First-principles data

Within r2SCAN with HSE06 band edges, Ca$_5$Ga$_6$O$_{14}$ (space group Cmc2$_1$, No. 36) is found to have a p-type limit of E$_F$ − E$_V$ of 1.19 eV and an n-type doping limit below the CBM of 0.17 eV.

Within r2SCAN+rVV10 with HSE06 band edges, Mg$_2$CdZnSe$_4$ (space group I$\bar{4}$2m, No. 121) is found to have a p-type limit of E$_F$ − E$_V$ of 0.09 eV and an n-type doping limit below the CBM of -0.29 eV.

Within r2SCAN with HSE06 band edges, K$_3$P$_6$N$_{11}$ (space group P4$_1$32, No. 213) is found to have a p-type limit of E$_F$ − E$_V$ of 1.35 eV and an n-type doping limit below the CBM of 1.64 eV.

In$_2$GeSe (space group I$\bar{4}$2d, No. 122) was studied in r2SCAN+rVV10 with HSE06 band edges, where its p-type limit of E$_F$ − E$_V$ equals 0.38 eV and its n-type doping limit below the CBM equals -0.69 eV.

Zn$_2$Si$_2$AsP$_3$ (space group C2, No. 5) was studied in r2SCAN with HSE06 band edges, where its p-type limit of E$_F$ − E$_V$ equals -0.08 eV and its n-type doping limit below the CBM equals 0.14 eV.

Within r2SCAN with HSE06 band edges, barite (barium sulfate) (remark: only lower bounds) is found to have a p-type limit of E$_F$ − E$_V$ of 1.15 eV and an n-type doping limit below the CBM of 2.13 eV.

2H-gallium(II) sulfide was studied in r2SCAN+rVV10 with HSE06 band edges, where its p-type limit of E$_F$ − E$_V$ equals -0.05 eV and its n-type doping limit below the CBM equals -0.26 eV.

Ruddlesden-Popper Sr2TiO4 (space group I4/mmm) was studied in r2SCAN with HSE06 band edges, where its p-type limit of E$_F$ − E$_V$ equals 0.89 eV and its n-type doping limit below the CBM equals -1.47 eV.